First-principles data

NaCdAs in Pnma, orthorhombic, Sn-for-As substitution (Sn(As)), 12.5% Sn doping by DFT (r2SCAN) → calculated gap between the highest occupied and lowest unoccupied levels 0.000 eV
MnS2 (manganese disulfide), Fe-for-Mn substitution (Fe(Mn)) in a sheet, 8.33% Fe doping by HSEsol (remark: doubtful: the k-mesh, or the interpolation on it, may be too coarse) → IP 6.06 eV
BaLaPd2Ga2 in P-3m1, trigonal, Au-for-Pd substitution (Au(Pd)), on 1 of 8 sublattice sites by AM05 (remark: doubtful: it includes the strain energy of another functional's geometry) → substitutional energy -0.02 eV
Ba2Pt3CuGe4 in C222, orthorhombic, Co-for-Pt substitution (Co(Pt)) (4-fold site), on 1 of 9 sublattice sites by HISS → DOS within ~0.4 eV of EF 0.362 states/eV per atom
Rb2Al2SeS3 in P1 by hybrid DFT (HSE06) → mass density 2.750 g/cm3, average nearest-neighbour interatomic distance 2.578 Å, a 5.826 Å, unit cell dimension b 7.061 Å, unit-cell edge length c 7.065 Å, average nearest-neighbor distance around S (CN = 2) 2.251 Å
CaLa2Cu2O6 in I4/mmm by MACE-MPA-0 (machine-learned potential) → polycrystalline shear modulus in the Voigt-Reuss-Hill approximation 51.76 GPa, aggregate Young's modulus Y (VRH) 137.6 GPa, elastic stiffness constant C11 250.5 GPa, elastic stiffness constant C12 76.20 GPa, elastic stiffness constant C13 86.55 GPa, elastic stiffness constant C33 212.8 GPa
Na2AuSn3 in P63/mmc, W substituting for Na (6-fold site), 1 in 8 by DFT (r2SCAN) → a 9.737 Å, unit-cell edge length c 7.617 Å, mean dopant–neighbour distance over the 6 closest atoms 2.830 Å, relative change in mean atomic volume 0.860 %
CaRuO3 (calcium ruthenium trioxide), (001)-oriented slab, approx. thickness 8 Å, Se instead of the outermost O by DFT-PBEsol → work function φ 4.61 eV